Calculated properties

tetragonal Ni₃Pt₄Pd (I4/mmm) was studied in PET-OMat-S (machine-learned potential), where its shear modulus (Hill average) equals 74.59 GPa, its Young's modulus (Hill average) equals 199.9 GPa, its elastic constant C11 equals 286.5 GPa, its elastic constant C12 equals 182.6 GPa, its elastic constant C13 equals 171.1 GPa and its elastic constant C33 equals 255.6 GPa. Within MACE-MPA-0 (machine-learned potential), hexagonal TlBa₂PCl₂ (P-6m2) (-2.25% uniaxial strain parallel to [1-100]) is found to have an energy relative to the unstrained cell of 1.156 meV/atom and a uniaxial stress, positive in tension of -0.543 GPa.